DFT results

## Mg₂La intermetallic [#194], Al atom occupying a Mg lattice site (site 1 of 2), 1 in 24
r²SCAN-L results
density of states within about 0.4 eV of the Fermi level: 1.047 states/eV per atom